Simulation summary

We ran DFT (PBE) on the CoMoSi (110) surface (No. 216) (film 7.8 angstroms in thickness) and found that its E_vac − E_CBM is 4.70 eV.
We ran DFT (PBEsol) on the Sn₂SiGe₃ (100) surface (No. 44) (slab thickness 4.2 Å, H-passivated) and found that its E_vac − E_CBM is 3.68 eV.
We ran SCAN on a sheet of SnGe3C4 and found that its E_vac − E_CBM is 2.69 eV.
When an isolated sheet of In₂TeSe (No. 160) (3 ML) is calculated with DFT-LDA (remark: doubtful), the E_vac − E_CBM is 4.52 eV.
We ran PBE+D3(BJ) on the (11-20) surface of Sn3Si (P3m1) (8.8 Å film, hydrogen-capped) and found that its E_vac − E_CBM is 3.50 eV.
We ran DFT (PBEsol) on the diamond-cubic Ge (111) surface (slab thickness 16.6 Å, H-passivated) and found that its E_vac − E_CBM is 4.27 eV.
We ran HSE06@PBE on the fluorite CdF₂ (111) surface (No. 225) (film 15.9 angstroms in thickness) and found that its E_vac − E_CBM is 4.97 eV. Experimentally, CdF2 (fluorite, Fm-3m) has an electron affinity of 4 eV (single crystal, photoemission yield).
When the (10-10) surface of wurtzite SnC (P63mc) (12.3 Å film, hydrogen-capped) is calculated with PW91, the E_vac − E_CBM is 2.54 eV.